{"formula": "cubic yttrium cobalt iron oxide Y₃Co₃Fe₂O₁₂", "sg": "Ia3̄d", "xc": "r²SCAN+U", "largest atomic moment [μB]": 3.96, "magnetisation [T]": 0.10, "lead of parallel spins over the best other order [meV per magnetic atom]": -177}
{"formula": "trigonal strontium magnesium arsenide SrMg₂As₂", "sg": "P3̄m1", "xc": "r2SCAN meta-GGA", "volume [Å³ per atom]": 25.0}
{"formula": "rhombohedral yttrium oxychloride", "xc": "DD-RSH-CAM with spin-orbit coupling", "calculated band gap [eV]": 7.53}
{"formula": "triclinic thallium difluorophosphate (TlPO₂F₂)", "sg": "P1̄", "case": "start: r²SCAN", "xc": "G₀W₀@r²SCAN", "least direct gap by G0W0 from r2SCAN [eV]": 7.25, "excess of the least direct gap over the band gap by G0W0 from r2SCAN [eV]": 0.00}
{"formula": "orthorhombic tungsten iron cobalt silicide W₂FeCoSi₂", "sg": "Ama2", "xc": "r2SCAN meta-GGA", "largest atomic moment [μB]": 2.06, "magnetisation [T]": 0.00, "size of the spin polarisation at Fermi level [%]": 0.0, "lead of parallel spins over the best other order [meV per magnetic atom]": -12}
{"formula": "Na6PdI8", "sg": "C2/m", "xc": "r²SCAN+rVV10", "volume [Å³ per atom]": 33.9}
{"formula": "tetragonal titanium vanadium chromium boride TiVCrB₂", "sg": "P4₂/mnm", "xc": "r2SCAN meta-GGA", "bulk modulus [GPa]": 258}
{"formula": "tetragonal manganese rhodium aluminum silicide Mn₂Rh₄AlSi", "sg": "P4/mmm", "case": "pair: Al Si", "xc": "a learned potential, in random cells that it relaxed and DFT didn't", "ordering energy by a learned potential [meV per atom]": 1}